First-principles data

Calculations on the rock salt HfN(001) surface (Fm3̄m) (slab thickness = 11.4 Å) with rVV10 yield a density of states within about 0.2 eV of the Fermi level of 0.334 states/eV per atom. Calculations on a neutral Ge vacancy (site 3 of 4) in SnGe4STe4 (Cm) (30-atom cell) with rVV10 yield a calculated widest gap near the Fermi level of 0.852 eV and a calculated gap between filled and empty levels of 0.000 eV. Calculations on a sheet of NbW3TeS3Se4 with DFT-LDA (remark: doubtful: it includes the strain energy of another functional's geometry) yield an energy of mixing from NbW3S4Se4 and NbW3Te4Se4 as such sheets of 8.329 meV/atom. With DFT (r2SCAN), we obtain for a F-on-O substitution (site 1 of 3) in ordered Sn₀.₇₅Ge₀.₂₅O₂ (Immm) (substitution level 1/16) a lattice constant a of 6.344 Å, a lattice constant b of 6.622 Å, a lattice constant c of 6.739 Å, a mean distance from the doped site to its 3 nearest neighbours of 2.203 Å and a change in volume per atom of 3.132 %. With DFT (PBE), we obtain for a freestanding sheet of ScAsSeTe₂ a lattice constant a of 4.008 Å, a mean distance to the nearest neighbour of 2.823 Å, a height between the outermost atoms of 6.654 Å and a mean distance from As to its 6 nearest neighbours of 2.857 Å. Calculations on the CoMo₂S₄(001) surface (C2/m) (slab thickness = 5.4 Å) with DFT (r2SCAN) yield a density of states within about 0.2 eV of the Fermi level of 0.895 states/eV per atom. Calculations on a N-on-O substitution (site 3 of 3) in Ruddlesden–Popper V₂Sr₃O₇ (with 14.3% nitrogen) with HSEsol (remark: doubtful: the k-mesh, or the interpolation on it, may be too coarse) yield a net spin moment of the cell of 0.249 μB and a largest spin moment on one atom of 0.174 μB. Calculations on a neutral Mo vacancy defect in AlMoB MAB phase (30-atom cell, μi = μi(pure element)) with DFT (PBEsol) yield a formation energy of 2.93 eV. With DFT (r2SCAN), we obtain for AgAl (P-6m2) a density of states within about 0.4 eV of the Fermi level of 0.242 states/eV per atom. Calculations on ordered Ge₂.₅Sn₀.₅N₄ (Pm) with hybrid DFT (HSE06) yield a calculated widest gap near the Fermi level of 2.716 eV and a calculated gap between filled and empty levels of 2.716 eV. With DFT-LDA, we obtain for Se substituting for As in zinc-blende AlAs (F-43m) (1 in 16) (remark: doubtful) a net spin moment of the cell of 0.000 μB and a largest spin moment on one atom of 0.000 μB. Calculations on B₄P₃N (P6₃mc) with SevenNet-l3i5 (machine-learned potential) yield a formation energy of -0.29 eV per atom.